r²SCAN predicts that BaPt [P63/mmc] has a net magnetic moment of 0.00 μB/atom.
r²SCANh predicts that spinel In2ZnS4 has a net magnetic moment of 0.00 μB/atom.
r²SCAN+U predicts that Cs3CoFeO5 (cesium cobalt iron oxide) [No. 40] has a net magnetic moment of 0.00 μB/atom.
r²SCAN predicts that Ta5Ni2Ge3 [C2/m] has a net magnetic moment of 0.00 μB/atom.